First-principles data

According to HSE06, a substitutional Au atom in diamond cubic Si in Fd-3m, #227 (charge +1, spin 1, about Cs symmetry, nucleus: Au with 4 Si at 2.44 to 2.47 Å, part of the defect and with the most spin) (remark: transition-metal guests' couplings missed their lab check; the ground state is unsure; the orbital term is left out, and may be large) has an isotropic part of the ¹⁹⁷Au hyperfine tensor of -41.9 MHz and a gold-197 anisotropic hf parameter b (A∥ = a + 2b) of -9.05 MHz.

At the DD-PBE0 on HSE06 geometries level, an Au interstitial in β-Si3N4 in P63/m, #176 (charge 0, spin 1/2, about C3h symmetry, nucleus: Au with 9 N at 2.54 to 2.88 Å and 3 Si at 2.70 Å, part of the defect and with the most spin) (remark: transition-metal guests' couplings missed their lab check) shows an isotropic part of the ¹⁹⁷Au hyperfine tensor of 2555 MHz and a gold-197 anisotropic hf parameter b (A∥ = a + 2b) of 1.01 MHz.